DFT results

the isolated neutral Rh–Au diatomic system (vs. Ecm, classical scattering on the repulsive part of V(r), lowest state found) was studied in scalar-relativistic ωB97M-V (remark: not checked against measurements), where its momentum-transfer cross section (at 100 eV) equals 5.32 Å², its momentum-transfer cross section (at 300 eV) equals 3.49 Å², its momentum-transfer cross section (at 1000 eV) equals 2.06 Å² and its momentum-transfer cross section (at 3000 eV) equals 1.17 Å². Within rev-vdW-DF2//r²SCAN+rVV10, the reaction O-[C3H9Si]* + CoCp2 → O-Co(C5H5)* + [C3H9Si]C5H5 (CoCp2 = bis(cyclopentadienyl)cobalt) at a full inhibitor layer of (dimethylamino)trimethylsilane (bound by SiMe3(NMe2) + H* → SiC3H9* + C2H7N; 0.7 per nm²) on methylated amorphous SiO2 (a model of SiOCH), with 2.8 Si-CH3 and 1.4 OH per nm² (1.45 nm² cell) (remark: not checked against measurements; one patch of a glass that a learned potential made; the slab may have a lower form) is found to have a reaction energy (from the separated reactants to the adsorbed products) of 1.36 eV. the gas-phase dissociative electron attachment e⁻ + ZnMe(OEt) → Zn(OEt)⁻ + CH3 was studied in PBE0-D3(BJ)//ωB97X-D3(BJ) (remark: not checked against measurements), where its thermochemical threshold energy at 0 K equals 1.50 eV. Within HSE06+D3(BJ), S on O's site near the interface of amorphous Al2O3 on monolayer MoS2 (d = 1.0 Å from interface 1 into a-Al2O3, local coordination 3 × Al) (remark: one site in one model; includes a wider rearrangement of the stack; not converged with the cell's size; this method missed its lab check) is found to have a transition level above valence band of monolayer MoS2 (+2/0) of 0.68 eV, a transition level below conduction band of monolayer MoS2 (+2/0) of 1.44 eV, a transition level above valence band of amorphous Al2O3 (+2/0) of 1.26 eV and a transition level below conduction band of amorphous Al2O3 (+2/0) of 4.17 eV. The band of the Si-H stretch of SiH bonded to Ge and two Si (one mode per cell) at the reacting site before the step H* + H* → H2(g) (at the two atoms of one dimer (Si-H and Ge-H)) on otherwise pristine 2×1-reconstructed silicon (001) surface (computational cell 2.4 nm² in area) was studied in rev-vdW-DF2, where its mean length of the stretching bonds equals 1.503 Å. An O atom (bonded to 1 In, 1 Ga and 2 Zn at 1.87 to 2.32 Å) in a-InGaZnO4 obtained at a quenching rate of 3 K ps⁻¹ (pristine, quenched model 1) was studied in r²SCAN with semicore states (remark: such values missed their lab check; a learned potential made the glass), where its quadrupole coupling C_Q of ¹⁷O equals -2.30 MHz. Within scalar-relativistic r²SCAN, the isolated neutral Be–C diatomic system (interaction energy as a fraction of the bare internuclear repulsion, lowest state identified) (remark: not checked against measurements) is found to have a screening function (0.05 Å apart) of 0.744, a screening function (0.07 Å apart) of 0.672, a screening function (0.1 Å apart) of 0.585, a screening function (0.125 Å apart) of 0.526, a screening function (0.15 Å apart) of 0.474 and a screening function (0.2 Å apart) of 0.383. Within LAK ΔSCF on r²SCAN geometries, a Ga atom (with a share of the trapped electrons; neighbours O at 1.90, 1.92 and 1.95 Å; nearest metal Ga at 2.51 Å; 1.22 Å from the defect) at an O vacancy (charge 0; the missing O was bonded to 3 Ga; nearest metals Ga at 1.2 Å, Ga at 1.9 Å, Ga at 2.5 Å, Ga at 3.3 Å and Ga at 3.4 Å) in amorphous Ga2O3 (remark: not checked against measurements; a learned potential made the glass; includes a lasting rearrangement of the glass) is found to have a core-level Ga 2p binding-energy shift (relative to its element's mean in the defect-free film) of -0.06 eV. the Ir2Si-terminated MnP-type IrSi(101) / 2.4 O atoms per nm² / Ir2Si-terminated MnP-type IrSi(101) junction (layers listed bottom to top, parallel close-packed rows, the two electrodes aligned) was studied in PBEsol + Landauer transport (remark: the same calculation in r2SCAN missed its lab check on sharp joins of pure metals; an idealized interface; may not be converged), where its specific resistance equals 5.92 fΩ m², its mean electron reflection probability equals 60.1 % and its Landauer conductance per area equals 0.1016 ×10¹⁵ S/m². The reaction [C2H2N3]* + MoO2Cl2 → Cl* + [C2H2N3]MoO2Cl* at a full inhibitor layer of 1,2,4-triazole (bound by triazole → C2H2N3* + ½ H2; 5.6 per nm²) on pristine TiN(100) (1.78 nm² supercell, gas pressure 10 Pa) was studied in transition-state theory on rev-vdW-DF2//r²SCAN+rVV10 (remark: not checked against measurements; from a constrained structure, not a true saddle; its electronic state is in doubt; with estimated vibrations), where its log10 of the rate constant of the reaction from the adsorbed state in s⁻¹ (400 °C) equals -22.3. Within ωB97X-D3(BJ), the transition state for gas-phase oxidative addition of CH4 to PtCl2(CO) to give PtH(CH3)Cl2(CO) (reaction path with spin multiplicity 1) is found to have a C-H distance (breaking bond) of 1.81 Å, a C-H Mayer bond order (breaking bond) of 0.20, a Pt-C distance (forming bond) of 2.07 Å, a Pt-C Mayer bond order (forming bond) of 0.75, a Pt-H distance (forming bond) of 1.53 Å and a Pt-H Mayer bond order (forming bond) of 0.80. wurtzite Al0.83Sc0.17N with Y on 16.7% of the cation sites (stress-free, one quasi-random Al32Sc8Y8N48 cell, lowest unconstrained path found for polarization reversal in 48 formula units) was studied in r²SCAN+rVV10, where its volume per cation site (at the transition state) equals 24.47 Å³, its c/a ratio (at the transition state) equals 1.552 and its calculated band gap (at the transition state) equals 3.2 eV.